{"formula": "one Sn atom on free-standing monolayer 1T-TiS2 with two S vacancies, one in each face and as close as they can be", "xc": "rev-vdW-DF2 on r2SCAN+rVV10 geometries", "remark": "not checked against measurements; the empty opening is metastable", "trans-sheet penetration energy barrier measured from the as-landed position [eV]": 1.45, "through-plane migration barrier across the sheet from the deepest site [eV]": 1.59}
{"formula": "one Ni atom on free-standing graphene with a divacancy whose 4 rim atoms are replaced by N and O in turn", "xc": "r2SCAN+rVV10", "remark": "not checked against measurements; the atom falls into the opening, which then holds it; leaving the opening costs more", "trans-sheet penetration energy barrier measured from the as-landed position [eV]": 0.00}